DFT results

Within EAM (force field), NiCu [I41/amd] is found to have a volume of 11.6 Å³ per atom.
Within PBEsol, BaSrHg4 [F-43m] is found to have a density of states within about 0.4 eV of the Fermi level of 0.661 states/eV per atom.
A neutral oxygen vacancy defect (Vac_O) (4-fold site) in gallium oxide (Ga₂O₃) [P6₃/mmc, no. 194] (40-site supercell, μ_O at the O-rich limit) was studied in SevenNet-l3i5 (machine-learned potential), where its formation energy equals 4.24 eV.
Within PBEsol, gallium replacing aluminum (Ga_Al) (site 3 of 3) in InAl₃PAs₃ [Pmm2, no. 25] (sublattice concentration 1/12) is found to have a substitution energy of 0.33 eV.
A neutral Li vacancy in LiSr3TaO6 [R-3c] (44-atom cell) was studied in r²SCAN+rVV10, where its net spin moment of the cell equals 1 μB and its largest spin moment on one atom equals 0.119 μB.
Within HSE12s, TiFeIrGa [F-43m, no. 216] is found to have a theoretical band gap of 1.72 eV.
Within r2SCAN, manganese replacing copper (Mn_Cu) (5-fold site) in Sr₂MgCu₃As₄ [C222, no. 21] (sublattice concentration 1/9) (remark: doubtful) is found to have a substitution energy of -0.08 eV.
A neutral gallium vacancy defect (Vac_Ga) (site 3 of 5) in Ga₇AlSb₈ [Pmm2, no. 25] (pure-element reservoirs, 32-atom supercell) was studied in HSE06 (remark: doubtful: it includes the strain energy of another functional's geometry), where its formation energy equals 2.86 eV.
Within PBEsol, CoCu [R3m] is found to have a formation energy of 0.10 eV per atom.
A neutral zinc vacancy defect (Vac_Zn) (site 2 of 3) in SrMg₂Zn₉ [C2/m, no. 12] (pure-element reservoirs, 36-atom supercell) was studied in r2SCAN, where its formation energy equals 0.39 eV.
Within r2SCAN, Hg substituting for Ga in BaSr2Ga2Al3 [P63/mmc] (1 in 8) (remark: doubtful) is found to have a substitution energy of 0.09 eV.
Neutral rhodium on the nickel site (Rh_Ni) (site 1 of 3) in CrRh₂Ni₅ [Pbam, no. 55] (periodic cell with 32 atoms) was studied in r²SCAN+rVV10, where its density of states within about 0.4 eV of the Fermi level equals 1.365 states/eV per atom.